crystal	symmetry	functional	bulk modulus [GPa]
Bi3SbO4Br4	I4mm	PBE+D3(BJ)	40